[r2SCAN+D3(BJ)] Y2In2SeS5 (space group Cm): heat of formation = -1.57 eV atom⁻¹